We ran DFT-LDA on B<sub>3</sub>AlSb<sub>3</sub>As (#38) (at 1.5 GPa) and found that its softest optical mode frequency at q = 0 (negative if unstable) is 76.69 1/cm.
We ran HSE06 hybrid DFT on CaPdCu<sub>2</sub> (#160) and found that its softest optical mode frequency at q = 0 (negative if unstable) is 79.47 1/cm.
We ran DFT (PBEsol) on NaAlTe<sub>2</sub> (#5) and found that its softest optical mode frequency at q = 0 (negative if unstable) is 36.84 1/cm, its direction-averaged optical dielectric constant is 3.559 and its static refractive index n(0) averaged over directions is 1.887.
When WPt (P4/nmm) is calculated with HSE06 hybrid DFT, the softest optical mode frequency at q = 0 (negative if unstable) is 47.81 1/cm.
We ran SevenNet-l3i5 (machine-learned potential) on MgCuF4 (P21/c) and found that its softest optical mode frequency at q = 0 (negative if unstable) is 71.76 1/cm.
We ran HSE06 hybrid DFT on Rb<sub>2</sub>In<sub>2</sub>PbSn (#99) (under +5.4% shear between [001] and [110]) and found that its softest optical mode frequency at q = 0 (negative if unstable) is 30.35 1/cm.
We ran DFT (PBEsol) on CsLiSO<sub>4</sub> (#216) (with the lattice vectors of CsLiSeO<sub>4</sub>) and found that its softest optical mode frequency at q = 0 (negative if unstable) is 49.24 1/cm, its direction-averaged optical dielectric constant is 2.236, its static refractive index n(0) averaged over directions is 1.495 and its signed birefringence (n<sub>ε</sub> − n<sub>ω</sub>) is 0.000.
When Ta<sub>2</sub>WMo<sub>3</sub> (#123) is calculated with DFT (PBEsol), the softest optical mode frequency at q = 0 (negative if unstable) is 84.54 1/cm, the ρ<sub>ph</sub>(300 K) in the ab plane is 4.150 μΩ-cm, the c-axis ρ<sub>e</sub>-ph at room temperature is 4.779 μΩ-cm, the dimensionless electron–phonon coupling λ<sub>el</sub>-ph is 0.222 and the electronic MFP λ<sub>e</sub> (T = 300 K) is 20.28 nm.